Computed values

Formula; Space group; Method; Result
V₄O₁₃As₂; P1; r2SCAN; "average Bader volume of V 7.2 Å^3; average Bader volume of As 7.5 Å^3; average Bader volume of O 12.7 Å^3"
PaSc₃Rb₃S₈; R3̄m; r²SCAN+rVV10; "average Bader volume of Rb 27.3 Å^3; average Bader volume of Sc 10.3 Å^3; average Bader volume of Pa 19.7 Å^3; average Bader volume of S 31.5 Å^3"
NiFeScSi₂; I4̄m2; r2SCAN; "average Bader volume of Sc 11.0 Å^3; average Bader volume of Fe 13.5 Å^3; average Bader volume of Ni 13.9 Å^3; average Bader volume of Si 15.6 Å^3"
zirconium phosphate sulfate (Zr₂(PO₄)₂(SO₄)); Cc; r2SCAN; "average Bader volume of Zr 10.1 Å^3; average Bader volume of P 2.8 Å^3; average Bader volume of S 3.4 Å^3; average Bader volume of O 17.1 Å^3"
ZnPd₂Y₈; C2/m; r2SCAN; "average Bader volume of Y 22.2 Å^3; average Bader volume of Pd 39.4 Å^3; average Bader volume of Zn 40.6 Å^3"
cupric telluride (CuTe); P3̄m1; r²SCAN+rVV10; "average Bader volume of Cu 13.8 Å^3; average Bader volume of Te 33.2 Å^3"
Pd₂CoSc₅; Pbam; r2SCAN; "average Bader volume of Sc 12.5 Å^3; average Bader volume of Co 27.5 Å^3; average Bader volume of Pd 30.2 Å^3"
IrTcCeSi₂; I4̄m2; r2SCAN; "average Bader volume of Ce 19.2 Å^3; average Bader volume of Tc 18.2 Å^3; average Bader volume of Ir 22.2 Å^3; average Bader volume of Si 13.7 Å^3"